| crystal | case | functional | remark | result |
|---|---|---|---|---|
| clean Cu(111) surface | reaction [C3H7O]* + Ru(EtCp)2 → EtCp* + [C3H7O]Ru(EtCp) (Ru(EtCp)2 = bis(ethylcyclopentadienyl)ruthenium) at a full inhibitor layer of isopropanol (bound by iPrOH → C3H7O* + ½ H2; 3.4 per nm²), less one molecule per cell,, simulation cell cross-section 1.48 nm² | rev-vdW-DF2//r²SCAN+rVV10 | not checked against measurements | ΔE, separated reactants → separated products 2.06 eV |
| methylated a-SiO2 representing SiOCH, with surface densities of 2.8 nm⁻² for Si-CH3 and 1.4 nm⁻² for OH | Si(NCO)4 adsorbed, simulation cell cross-section 1.45 nm² | rev-vdW-DF2//r²SCAN+rVV10 | not checked against measurements; one patch of a glass that a learned potential made; the slab may have a lower form | non-dissociative adsorption energy (negative if bound) -0.71 eV |
| clean W(110) surface | reaction [C4H9S]* + Si2Cl6 → Cl* + [C4H9S]Si(SiCl3)Cl2 at a full inhibitor layer of butanethiol (bound by BuSH → C4H9S* + ½ H2; 6.1 per nm²), less one molecule per cell,, 1.48 nm² surface unit cell, gas-phase pressure of 10 Pa | transition-state theory on r²SCAN+rVV10 | not checked against measurements; from a constrained structure, not a true saddle; the reference layer relaxed to a lower form; the top may be a constrained point on the way into the layer; with estimated vibrations | activation energy for reaction out of the adsorbed state from the Arrhenius equation at 400 °C 1.81 eV; log10 of the pre-exponential factor for the reaction from the adsorbed state in s⁻¹ at 400 °C 12.2; log10(k/s⁻¹) from the adsorbed state at 400 °C -1.4; log10 of the reactive uptake coefficient at 400 °C -15.2 |
| clean Ru(0001) surface | reaction [C8H17O3P]H* + HfCp(NMe2)3 → [C8H17O3P]Hf(C5H5)(NMe2)2* + HNMe2 (HfCp(NMe2)3 = (cyclopentadienyl)tris(dimethylamido)hafnium) at a full inhibitor layer of octylphosphonic acid (bound by OctPO3H2 → PC8H18O3* + ½ H2; 5.7 per nm²), less one molecule per cell,, simulation cell cross-section 1.57 nm² | r²SCAN+rVV10 | not checked against measurements; from a constrained structure, not a true saddle; the reference layer relaxed to a lower form | saddle-point energy relative to the isolated reactants 5.92 eV; transition-state energy relative to the adsorbed state 6.66 eV |
| amorphous Ta2O5 with 4.7 OH per nm² | reaction O-H* + MoCp2H2 → O-MoH(C5H5)2* + H2 (MoCp2H2 = bis(cyclopentadienyl)dihydridomolybdenum), 1.27 nm² cell, gas at 10 Pa | transition-state theory on rev-vdW-DF2//r²SCAN+rVV10 | not checked against measurements; a structure isn't fully relaxed; one patch of a glass that a learned potential made; the slab has a lower form | log10 k in s⁻¹ for the product desorption step at 250 °C 12.9 |
| amorphous HfO2 with 6.7 OH per nm² | H2O adsorbed on a full inhibitor layer of 1-octanethiol (bound by OctSH + OH* → C8H17S* + H2O; 4.2 per nm²), 1.19 nm² cell | r²SCAN+rVV10 | this method missed its lab check on layers' densities and losses; one patch of a glass that a learned potential made | non-dissociative adsorption energy (negative if bound) -1.14 eV |
| bare TiN(100) slab | reaction [C2H5S2]* + MoCl5 → Cl* + [C2H5S2]MoCl4* at a full inhibitor layer of 1,2-ethanedithiol (bound by ethanedithiol → C2H5S2* + ½ H2; 3.4 per nm²), less one molecule per cell,, 1.78 nm² surface unit cell, gas-phase pressure of 10 Pa | transition-state theory on optB88-vdW//r²SCAN+rVV10 | not checked against measurements; from a constrained structure, not a true saddle; in the adsorbed product the ligand only bridges to the surface; no saddle was found; other bonds change too; the product can fall back, so it assumes a further step that takes 1 s; the reference layer relaxed to a lower form; with estimated vibrations | log10(r_net / s⁻¹) per site at 250 °C, competing reactions neglected 1.5; log10(r_net / s⁻¹) per site at 400 °C, competing reactions neglected 1.2; log10(r_net / s⁻¹) per site at 550 °C, competing reactions neglected 1.0 |
| OH-terminated amorphous Al2O3 (7.2 OH nm⁻²) | reaction O-[C3H9Si]* + InMe3 → O-InMe2* + [C3H9Si]Me (InMe3 = trimethylindium) at a full inhibitor layer of (dimethylamino)trimethylsilane (bound by SiMe3(NMe2) + H* → SiC3H9* + C2H7N; 2.7 per nm²), less one molecule per cell,, simulation cell cross-section 1.11 nm² | HSE06-D3(BJ)//r²SCAN+rVV10 | not checked against measurements; one patch of a glass that a learned potential made; the slab has a lower form | ΔE_rxn (separated reactants → adsorbed products) -0.38 eV; ΔE, separated reactants → separated products 0.29 eV |